Computed values

| Compound | Space group | Functional | √⟨v_F²⟩ [10⁵ m/s] | a-axis plasma energy ħω_p [eV] | Plasma frequency ωp along b [eV] | Plasma frequency for light polarized along c [eV] |
|---|---|---|---|---|---|---|
| Nb2SrKO6 | #123 | r2SCAN | 6.25 | 3.79 | 3.79 | 3.89 |
| ε-SnAg3 | #59 | r2SCAN | 10.87 | 7.03 | 6.36 | 6.07 |
| IrLa5S4 | #87 | r2SCAN | 2.34 | 2.09 | 2.09 | 2.50 |
| Au3Mg | #194 | r2SCAN | 11.51 | 6.90 | 6.90 | 8.10 |
| RuHf | #227 | r2SCAN | 5.61 | 5.99 | 5.99 | 5.99 |
| ordered Hf0.5Zr0.5Mo | #225 | r2SCAN | 5.03 | 7.90 | 7.90 | 7.90 |
| Zr5Si2Sb2 | #64 | r2SCAN | 2.66 | 2.11 | 2.08 | 1.75 |
| AlCu5Pd4 | #2 | r2SCAN | 8.20 | 6.31 | 6.10 | 5.44 |